The initial uptake of trimethylaluminium with no inhibitor on uncovered TiN(100) compared with amorphous SiO2 having an OH density of 4.1 nm⁻² (precursor at 10 Pa) was studied in transition-state theory on rev-vdW-DF2//r2SCAN+rVV10 (no better than guessing on published processes) (remark: this method missed its lab check on sticking probabilities; first steps on ideal surfaces, not a film's selectivity; one patch of a glass that a learned potential made; the limits are for a further step that takes 1 s or no time; the slab has a lower form; this approach missed its lab check on selectivity; uptake on TiN(100) may be too high), where its lower limit of log10(uptake rate on TiN(100) / uptake rate on SiO2) at 250 °C equals -7.1, its lower limit of log10(uptake rate on TiN(100) / uptake rate on SiO2) at 350 °C equals -7.0, its upper bound on log10(r_TiN(100)/r_SiO2) at 250 °C equals 0.0 and its upper bound on log10(r_TiN(100)/r_SiO2) at 350 °C equals -3.8.